Simulation summary

With DFT-r2SCAN, we obtain for Cu8Zn2Al in Immm a bulk resistivity times mean free path along the axis where the product is largest of 8.88 ×10⁻¹⁶ Ω m².
Calculations on MgAg2Ga5 in Pbam with DFT-r2SCAN yield a bulk resistivity times mean free path along the axis where the product is largest of 13.8 ×10⁻¹⁶ Ω m².
With DFT-r2SCAN, we obtain for Ti4TaC5 in No. 87 a bulk resistivity times mean free path along the axis where the product is largest of 14.6 ×10⁻¹⁶ Ω m².
With DFT-r2SCAN, we obtain for Cu3NbO4 in No. 121 a bulk resistivity times mean free path along the axis where the product is largest of 880 ×10⁻¹⁶ Ω m².
Calculations on HfPt2Zn in No. 139 with DFT-r2SCAN yield a bulk resistivity times mean free path along the axis where the product is largest of 84.8 ×10⁻¹⁶ Ω m².
With DFT-r2SCAN, we obtain for Mg2RhGa in No. 194 a bulk resistivity times mean free path along the axis where the product is largest of 15.6 ×10⁻¹⁶ Ω m².
With DFT-r2SCAN, we obtain for Ba2Pd5In3 in No. 72 a bulk resistivity times mean free path along the axis where the product is largest of 33.9 ×10⁻¹⁶ Ω m².
With DFT-r2SCAN, we obtain for Mg2PdSn in No. 194 a bulk resistivity times mean free path along the axis where the product is largest of 55.6 ×10⁻¹⁶ Ω m².
Calculations on Sr5Zn2Ga5 in No. 12 with DFT-r2SCAN yield a bulk resistivity times mean free path along the axis where the product is largest of 45.9 ×10⁻¹⁶ Ω m² and a degree of spin polarization of the current of -12 %.
With DFT-r2SCAN, we obtain for PdCu3 in No. 139 a bulk resistivity times mean free path along the axis where the product is largest of 9.35 ×10⁻¹⁶ Ω m².
Calculations on V2IrC in No. 194 with DFT-r2SCAN yield a bulk resistivity times mean free path along the axis where the product is largest of 13.9 ×10⁻¹⁶ Ω m².
Calculations on Mg18In11 in No. 8 with DFT-r2SCAN yield a bulk resistivity times mean free path along the axis where the product is largest of 23.6 ×10⁻¹⁶ Ω m².
Calculations on Ca2GaBi2 in No. 36 with r2SCAN+rVV10 yield a bulk resistivity times mean free path along the axis where the product is largest of 877 ×10⁻¹⁶ Ω m².
With DFT-r2SCAN, we obtain for La3IrAu in No. 2 a bulk resistivity times mean free path along the axis where the product is largest of 35.7 ×10⁻¹⁶ Ω m².
With r2SCAN+rVV10, we obtain for Ag2CuSiTe4 in No. 82 a bulk resistivity times mean free path along the axis where the product is largest of 29.1 ×10⁻¹⁶ Ω m².
With DFT-r2SCAN, we obtain for Ag5Zn in Cm a bulk resistivity times mean free path along the axis where the product is largest of 10.9 ×10⁻¹⁶ Ω m².
Calculations on YTe2 in Immm with r2SCAN+rVV10 yield a bulk resistivity times mean free path along the axis where the product is largest of 256 ×10⁻¹⁶ Ω m².
With DFT-r2SCAN, we obtain for AgAu5Zn2 in No. 71 a bulk resistivity times mean free path along the axis where the product is largest of 11.1 ×10⁻¹⁶ Ω m².
Calculations on Mg4AuBi in No. 123 with DFT-r2SCAN yield a bulk resistivity times mean free path along the axis where the product is largest of 20.6 ×10⁻¹⁶ Ω m².
With r2SCAN+U+rVV10, we obtain for Rb3NaMn2Br9 in No. 164 a bulk resistivity times mean free path along the axis where the product is largest of 394 ×10⁻¹⁶ Ω m² and a degree of spin polarization of the current of 100 %.
With DFT-r2SCAN, we obtain for SrAuIn3 in I4mm a bulk resistivity times mean free path along the axis where the product is largest of 16.3 ×10⁻¹⁶ Ω m².
With DFT-r2SCAN, we obtain for La2Ni4Al3 in No. 64 a bulk resistivity times mean free path along the axis where the product is largest of 29.0 ×10⁻¹⁶ Ω m².
With DFT-r2SCAN, we obtain for Sr3Ni3Ga8 in No. 71 a bulk resistivity times mean free path along the axis where the product is largest of 33.5 ×10⁻¹⁶ Ω m².
Calculations on La2IrAu in No. 166 with DFT-r2SCAN yield a bulk resistivity times mean free path along the axis where the product is largest of 29.6 ×10⁻¹⁶ Ω m².